Simulation summary

We ran harmonic phonons (r2SCAN, with PBEsol+U's Born charges) on ErH6Mn2 (space group F-43m) (element: Mn) and found that its root-mean-square displacement of Mn along one axis at 0 K by r2SCAN is 0.0454 Å and its root-mean-square displacement of Mn along one axis at 298 K by r2SCAN is 0.088 Å.